Calculated properties

an O vacancy with added Se near the interface of amorphous SiO2 on amorphous InGaZnO4, 0.8 Å into the amorphous InGaZnO4 from interface 1 by HSE06 (remark: one site in one model; this method missed its lab check) => one third of the trace of the 77Se hyperfine tensor A, atom with the most spin, charge state +1 131.5 MHz